Calculated properties

Crystal, Symmetry, Case, Theory, Remark, Result
α-AlF₃ (112̄0), -, "ligand transfer F* + SiCl2(CH3)2 → Cl* + SiFCl(CH3)2, which hands Cl to a top Al atom (originally bonded to 5 F), 1.39 nm² supercell", transition-state theory on r2SCAN+rVV10, this method missed its lab check on barriers; the products lie above the transition state, "log10 r (r in s⁻¹ per free site) from the gas phase at 1 Torr, 350 °C 3.8; log10 of the first-order rate constant in s⁻¹ for reaction of the adsorbed reactant at 150 °C 5.7; log10 of the first-order rate constant in s⁻¹ for reaction of the adsorbed reactant at 250 °C 6.9; log10 of the first-order rate constant in s⁻¹ for reaction of the adsorbed reactant at 350 °C 7.7"
Mo3Al, Pm-3n, "free-standing 0.74 nm diameter [111] nanowire, 24 atoms per repeat, as Al6Mo18", PBEsol + non-self-consistent spin-orbit coupling on rescaled r2SCAN geometries, functionals differ widely on its moments, N(EF) 0.743 states/(eV atom)